Q: What does DFT (PBEsol) give for Mg₃Ti₂Ru [P4/mmm]?
A: The lowest optical phonon at the zone centre (negative if imaginary) is 81.43 cm⁻¹.

Task: estimate the vdW-DF2 result for IrSi₂ [Fm3̄m].
Answer: energy of formation -0.22 eV per atom

Q: What does DFT (r2SCAN) give for Pd₂CuSn₄ [R3̄m]?
A: The density of states within about 0.2 eV of the Fermi level is 0.351 states/eV per atom.

Q: What does hybrid DFT (HSE06) give for L12 trinickel aluminide (uniaxially strained by -1% along [001]) (remark: without LO-TO splitting)?
A: The top optical phonon is 338 cm⁻¹.

Task: estimate the hybrid DFT (HSE06) result for α-quartz germania [P3₁21] ((0001)-plane biaxial strain: +3%, cell clamped out of plane).
Answer: lowest optical phonon at the zone centre (negative if imaginary) 107.6 cm⁻¹

Q: What does MACE-MPA-0 (machine-learned potential) give for Ta₂Mo [Cmcm]?
A: The energy of formation is -0.14 eV per atom.

Q: What does DFT (r2SCAN) give for Ca3As2 [P-3m1] (remark: doubtful: it relaxed to a cell whose proportions differ from the given one's by over 8%)?
A: The energy of formation is -1.35 eV per atom.

Q: What does DFT (r2SCAN) give for Sr₂Ca₂Zn₂BiAs₃ [Cm] (remark: doubtful)?
A: The mean electron mass is 0.14 electron masses.

Q: What does hybrid DFT (HSE06) give for ordered Hg₀.₇₅Zn₀.₂₅S₀.₇₅Te₀.₂₅ [R3m]?
A: The computed smallest direct gap is 0.683 eV.

Task: estimate the DFT (PBEsol) result for CaCd₂C₃N₆ [C2/m] (remark: doubtful: it relaxed to a cell whose proportions differ from the given one's by over 8%).
Answer: longitudinal speed of sound in a polycrystal 5.466 km/s, transverse speed of sound in a polycrystal 2.357 km/s and elastic Debye temperature 333.4 K

Q: What does DFT (r2SCAN) give for MgInP [P3m1]?
A: The density is 4.182 g/cm³, the mean distance to the nearest neighbour is 2.620 Å, the lattice constant a is 3.889 Å, the lattice constant c is 5.155 Å and the mean distance from the Mg site to its 3 nearest neighbours is 2.584 Å.

Task: estimate the DFT (PBEsol) result for Nb₆RuAu [Pm3̄].
Answer: Poisson's ratio (Hill average) 0.322, longitudinal speed of sound in a polycrystal 5.616 km/s, transverse speed of sound in a polycrystal 2.879 km/s and elastic Debye temperature 373.6 K

Q: What does GW (G0W0 from HSE06) give for 1T-SnSe2 [P-3m1] (-1.5% biaxial strain in the (0001) plane)?
A: The computed band gap is 1.45 eV.
When unstrained SnSe2 (CdI2 type (C6), P-3m1) is measured, the band gap is 1.0 eV (indirect).

Task: estimate the PET-OMat-S (machine-learned potential) result for MgAgVO4 [I-4].
Answer: elastic constant C44 20.47 GPa, Poisson's ratio (Hill average) 0.332, longitudinal speed of sound in a polycrystal 4.455 km/s, transverse speed of sound in a polycrystal 2.232 km/s and elastic Debye temperature 295.6 K

Task: estimate the DFT (PBEsol) result for Sc₈Si₅C [I4̄] (remark: doubtful: the cell and its end members may not have kept one structure).
Answer: energy of mixing from Sc4C3 and Sc4Si3 in the I-43d structure 75.82 meV/atom

Q: What does hybrid DFT (HSE06) give for TiNbCr₄ [F4̄3m] (remark: without LO-TO splitting)?
A: The top optical phonon is 422 cm⁻¹.

Q: What does DFT (r2SCAN) give for half-Heusler HfRhBi?
A: The hole mass (harmonic mean over directions) is 0.219 m_e, the shear modulus (Hill average) is 56.13 GPa, the Young's modulus (Hill average) is 148.5 GPa, the elastic constant C11 is 215.9 GPa and the elastic constant C12 is 101.6 GPa.

Task: estimate the DFT (PBEsol) result for KYTe₂ [P3̄m1].
Answer: long-wavelength refractive index (mean over directions) 2.620

Q: What does DFT (PBEsol) give for ordered YP₀.₇₅Sb₀.₂₅ [Cmmm] (in the unit cell of Y₄As₃Sb)?
A: The lowest optical phonon at the zone centre (negative if imaginary) is 91.55 cm⁻¹.

Task: estimate the DFT (r2SCAN) result for Ba₃NiO₄ [R3̄c] (uniaxially strained by -2.4% along [112̄0]).
Answer: mean transverse strain 0.818 %

Q: What does hybrid DFT (HSE06) give for FrPbF₃ [R3c]?
A: The lattice constant a is 6.985 Å, the lattice constant c is 16.58 Å, the density is 6.928 g/cm³, the mean distance to the nearest neighbour is 2.506 Å and the mean distance from Pb to its 6 nearest neighbours is 2.467 Å.

Q: What does DFT (PBEsol) give for Al₂GeSe [I4̄2d] ((001)-plane biaxial strain: +3%, cell clamped out of plane)?
A: The energy relative to the unstrained cell is 16.68 meV/atom and the mean in-plane stress, positive in tension is 3.538 GPa.

Q: What does DFT (PBEsol) give for TiCu2Al [F-43m]?
A: The elastic constant C44 is 93.06 GPa, the Drude plasma energy (mean over directions) is 4.010 eV, the resistivity times mean free path, ρλ (mean over directions) is 11.41 10⁻¹⁶ Ω m² and the Poisson's ratio (Hill average) is 0.351.

Task: estimate the PET-OMat-S (machine-learned potential) result for ZrNiGe [P4/nmm].
Answer: energy of formation -0.74 eV per atom

Task: estimate the MS2 result for ZrPdAuSn [F4̄3m].
Answer: density of states within about 0.2 eV of the Fermi level 0.371 states/eV per atom and mean Fermi velocity 6.552 10⁵ m/s

Q: What does rVV10 give for HfZrSnS₆ [R3]?
A: The lowest optical phonon at the zone centre (negative if imaginary) is 38.02 cm⁻¹.

Q: What does r2SCAN+D3(BJ) give for CuSbS₄ [C2/c] (remark: doubtful)?
A: The mean electron mass is 0.81 electron masses.

Q: What does DFT (r2SCAN) give for rhombohedral germanium monotelluride (remark: without LO-TO splitting)?
A: The top optical phonon is 158 cm⁻¹.
In the lab, it shows a highest zone-centre phonon of 123 cm⁻¹ (rhombohedral, A1 mode, Raman).

Q: What does HSE06+D3 give for Te₂P₂Se [R3̄m]?
A: The density is 5.574 g/cm³, the mean distance to the nearest neighbour is 2.674 Å, the lattice constant a is 3.776 Å, the lattice constant c is 28.68 Å and the mean distance from the P site to its 6 nearest neighbours is 2.679 Å.

Q: What does r2SCAN+SOC give for PtPd2Zn [Pmmm] (on the lattice of PtPd2Al)?
A: The computed band gap is 0.00 eV.

Q: What does DFT (PBEsol) give for W6B3C [Amm2]?
A: The volume is 11.3 Å³ per atom.

Q: What does PET-MAD-S 1.6+D3(BJ) (machine-learned potential) give for GaAlPAs [R3m] (-1% uniaxial strain along [0001]) (remark: without LO-TO splitting)?
A: The top optical phonon is 435 cm⁻¹.